Simulation summary

a-InGaZnO4 (low density, 5.53 g/cc), O atom (bonded to 1 In, 1 Ga and 1 Zn; 2.65 Å from the defect) at interstitial H (charge -1; as a hydroxyl; nearest metals In at 2.5 Å, In at 2.7 Å, Ga at 2.9 Å, In at 3.0 Å and Ga at 3.0 Å) by r²SCAN (remark: not checked against measurements; a learned potential made the glass; it may ionize in a larger cell; metals trap two of the electrons, and in HSE06 such forms are almost never as stable as charge +1; without the cell's charged background, about 0.2 eV higher per unit of positive charge; with the core hole its sign may differ) -> initial-state chemical shift of the O 1s binding energy from its mean in the defect-free film -0.19 eV, O 1s binding energy shift without final-state effects, relative to the same atom in the absence of the defect -0.16 eV